First-principles data

When nickel substituting for hafnium in monoclinic HfO₂ (space group P2₁/c, monoclinic) (net spin moment: 2 μB for charge +2, 1 μB for charge +1) is calculated with r2SCAN (remark: the same atoms are lower as another defect; one charge would lose its carrier to a band; such values missed their lab check), the effective vibrational energy ħΩ of the charge +2 state along the +2/+1 configuration coordinate is 22 meV, the Franck–Condon relaxation energy in charge state +1 after a vertical transition from charge state +2 is 0.62 eV, the S_HR in charge state +1, from the geometry of charge state +2 is 15, the effective vibrational energy ħΩ of the charge +1 state along the +2/+1 configuration coordinate is 28 meV and the PL band width W(0 K) for electron capture by the +2 state is 0.40 eV. When rhodium substituting for aluminum in corundum (Al₂O₃) (net spin moment: 2 μB for charge +2, 1 μB for charge +1) is calculated with r2SCAN (remark: such values missed their lab check), the effective vibrational energy ħΩ of the charge +2 state along the +2/+1 configuration coordinate is 64 meV, the Franck–Condon relaxation energy in charge state +1 after a vertical transition from charge state +2 is 0.80 eV, the S_HR in charge state +1, from the geometry of charge state +2 is 9.5, the effective vibrational energy ħΩ of the charge +1 state along the +2/+1 configuration coordinate is 70 meV and the PL band width W(0 K) for electron capture by the +2 state is 0.64 eV. When cadmium in an interstitial position in Si (total spin moment of 1 μB in the +1 charge state and 0 μB in the 0 charge state, with a metastable structure in the +1 charge state) is calculated with r2SCAN (remark: one charge is never the lowest (negative U); one vibration describes it poorly; one charge would lose its carrier to a band; such values missed their lab check), the effective vibrational energy ħΩ of the charge +1 state along the +1/0 configuration coordinate is 9 meV, the S_HR in charge state 0, from the geometry of charge state +1 is 47, the effective vibrational energy ħΩ of the charge 0 state along the +1/0 configuration coordinate is 11 meV and the PL band width W(0 K) for electron capture by the +1 state is 0.06 eV. We ran r2SCAN on yttrium substituting for silicon in β-Si₃N₄ (net spin moment: 1 μB for charge 0, 0 μB for charge -1) (remark: such values missed their lab check) and found that its effective vibrational energy ħΩ of the charge 0 state along the 0/-1 configuration coordinate is 50 meV, its Franck–Condon relaxation energy in charge state -1 after a vertical transition from charge state 0 is 0.61 eV, its S_HR in charge state -1, from the geometry of charge state 0 is 7.5, its effective vibrational energy ħΩ of the charge -1 state along the 0/-1 configuration coordinate is 68 meV and its PL band width W(0 K) for electron capture by the 0 state is 0.59 eV. When zinc on the gallium site next to hydrogen in an interstitial position in InGaZnO₄ (space group P2/m, monoclinic) (no cation disorder, net spin moment per supercell 1 μB in charge state +1 and 0 μB in charge state 0) is calculated with HSE06 (remark: such values missed their lab check), the effective vibrational energy ħΩ of the charge +1 state along the +1/0 configuration coordinate is 22 meV, the Franck–Condon relaxation energy in charge state 0 after a vertical transition from charge state +1 is 1.04 eV, the S_HR in charge state 0, from the geometry of charge state +1 is 30, the effective vibrational energy ħΩ of the charge 0 state along the +1/0 configuration coordinate is 30 meV and the PL band width W(0 K) for electron capture by the +1 state is 0.50 eV. We ran r2SCAN on S on O's site in bixbyite In2O3 (space group Ia-3) (net spin 0 μB at charge +4 and 1 μB at charge +3, in a metastable form at charge +4) (remark: the same atoms are lower as another defect; one charge is never the lowest (negative U); one vibration describes it poorly; one charge would lose its carrier to a band; such values missed their lab check) and found that its effective vibrational energy ħΩ of the charge +4 state along the +4/+3 configuration coordinate is 42 meV and its effective vibrational energy ħΩ of the charge +3 state along the +4/+3 configuration coordinate is 23 meV. When fluorine in an interstitial position next to hydrogen in an interstitial position in alpha-quartz SiO₂ (space group P3₂21, trigonal) (total spin moment of 1 μB in the +1 charge state and 0 μB in the 0 charge state, with a metastable structure in the 0 charge state) is calculated with HSE06 (remark: such values missed their lab check), the effective vibrational energy ħΩ of the charge +1 state along the +1/0 configuration coordinate is 46 meV, the Franck–Condon relaxation energy in charge state 0 after a vertical transition from charge state +1 is 2.01 eV, the S_HR in charge state 0, from the geometry of charge state +1 is 35, the effective vibrational energy ħΩ of the charge 0 state along the +1/0 configuration coordinate is 52 meV and the PL band width W(0 K) for electron capture by the +1 state is 0.86 eV. When Co on Zr's site in monoclinic ZrO2 (space group P21/c) (net spin 4 μB at charge +1 and 5 μB at charge 0) is calculated with HSE06 (remark: the same atoms are lower as another defect; the spin is unsure; such values missed their lab check), the effective vibrational energy ħΩ of the charge +1 state along the +1/0 configuration coordinate is 38 meV, the Franck–Condon relaxation energy in charge state 0 after a vertical transition from charge state +1 is 1.15 eV, the S_HR in charge state 0, from the geometry of charge state +1 is 25, the effective vibrational energy ħΩ of the charge 0 state along the +1/0 configuration coordinate is 40 meV and the PL band width W(0 K) for electron capture by the +1 state is 0.61 eV.